initially bare Cu(100), after adsorbing 7.9 N per nm², 1.01 nm² cell; r²SCAN+rVV10 (remark: from a provisional projection); mean N-Cu ICOHP (added N bonded to 4 Cu) -3.46 eV; mean N-Cu bond order ICOBI (added N bonded to 4 Cu) 0.41